Calculated properties

* Ti6GaGe (P-6m2), (0001) surface, sites: 1: RPA, on RPBE's structures adsorption energy of CO in the random phase approximation -2.08 eV
* TaNb5C4(100) surface (C2/m): RPA, on RPBE's structures adsorption energy of CO in the random phase approximation -4.01 eV
* AuCd-type MoPt(100) surface, sites: 1: RPA, on RPBE's structures adsorption energy of CO in the random phase approximation -1.37 eV
* Zr3ZnN(001) surface (Cmcm): RPA, on RPBE's structures adsorption energy of CO in the random phase approximation -2.49 eV
* HfZr2N2 (P-3m1), (0001) surface, sites: 2: RPA, on RPBE's structures adsorption energy of CO in the random phase approximation -3.10 eV
* Hf2GeC(0001) surface (P63/mmc): RPA, on RPBE's structures adsorption energy of CO in the random phase approximation -2.48 eV
* Tb2Ir5P2(001) surface (P4/mmm): RPA, on RPBE's structures adsorption energy of CO in the random phase approximation -0.44 eV
* YZrGa (I4/mmm), (001) surface: RPA, on RPBE's structures adsorption energy of CO in the random phase approximation -1.03 eV